First-principles data

Q: What does PBE give for scheelite LuNbO4 (I41/a)?
A: The net magnetic moment is 0.00 μB/atom.

Q: What does r2SCAN give for TiMnCo$_2$C (P4/mmm, No. 123)?
A: The net magnetic moment is 1.27 μB/atom.

Q: What does PBE give for Ti$_2$ReFe (Fm$\bar{3}$m, No. 225)?
A: The net magnetic moment is 0.10 μB/atom.

Q: What does r2SCAN give for Li$_4$Ir$_3$Au$_9$ (I4/mmm, No. 139)?
A: The net magnetic moment is 0.00 μB/atom.

Q: What does r2SCAN give for NaBiF4 (P3)?
A: The net magnetic moment is 0.00 μB/atom.

Task: estimate the r²SCAN+D4 result for AsHBr$_2$ (P2$_1$/c, No. 14).
Answer: net magnetic moment 0.00 μB/atom

Task: estimate the r²SCAN+rVV10 result for SrGa3Te4 (P-3m1).
Answer: net magnetic moment 0.00 μB/atom

Q: What does PBE0 give for CsRb$_2$F$_6$ (Immm, No. 71)?
A: The net magnetic moment is 0.00 μB/atom.

Q: What does r2SCAN give for Os2NbGa (Fm-3m)?
A: The net magnetic moment is 0.00 μB/atom.

Task: estimate the r²SCAN+rVV10 result for Ni$_2$(OH)$_4$·H$_2$O (P1, No. 1).
Answer: net magnetic moment 0.00 μB/atom

Task: estimate the r2SCAN result for Ti$_3$Cr$_4$As$_7$ (R$\bar{3}$m, No. 166) (remark: the magnetic order is undecided).
Answer: net magnetic moment 0.00 μB/atom

Task: estimate the PBE result for beta-copper(I) tetraiodomercurate(II) (I$\bar{4}$2m, No. 121).
Answer: net magnetic moment 0.00 μB/atom

Task: estimate the r²SCAN+U result for K$_2$CoZrO$_4$ (I$\bar{4}$, No. 82).
Answer: net magnetic moment 0.00 μB/atom

Task: estimate the r2SCAN result for ZrGeTe (P4/nmm, No. 129).
Answer: net magnetic moment 0.00 μB/atom

Task: estimate the r2SCAN result for Ba6V2O11 (Pm).
Answer: net magnetic moment 0.00 μB/atom

Q: What does HSE06 give for K$_2$BeF$_4$ (potassium tetrafluoroberyllate) (I$\bar{4}$, No. 82)?
A: The net magnetic moment is 0.00 μB/atom.